Computed values

1. C11H15NO4 [P21]: r2SCAN+rVV10 per-atom electron population of the occupied C(2p) states 2.7, centre of gravity of the occupied C 2p states with respect to the top of the valence band -5.05 eV, per-atom electron population of the occupied H(1s) states 0.6, centre of gravity of the occupied H 1s states with respect to the top of the valence band -5.84 eV, per-atom electron population of the occupied O(2p) states 4.7, centre of gravity of the occupied O 2p states with respect to the top of the valence band -3.56 eV
2. Th2CeSr3P6 [C2/m]: r2SCAN+rVV10 E(VB) − E(VB−1) 0.00 eV